Computed values

Task: estimate the DD-r²SCAN result for the calcium-calcium pair (Ca_La–Ca_La) in rhombohedral lanthanum aluminate (R-3c) (most stable geometry for each charge state) (remark: rough, as the host's stress is far from linear; not checked against measurements).
Answer: shift per unit pressure of the (+1/0) defect level measured from the valence band edge, E_T − E_V 12 meV/GPa and ∂(E_CBM − ε(+1/0))/∂P -20 meV/GPa

Task: estimate the DD-r²SCAN result for the tin-hydrogen pair (Sn_Si–H_i) in alpha-quartz silica (most stable geometry for each charge state) (remark: depends on the cell's size; not checked against measurements).
Answer: shift per unit pressure of the (0/-1) defect level measured from the valence band edge, E_T − E_V 87 meV/GPa and ∂(E_CBM − ε(0/-1))/∂P 42 meV/GPa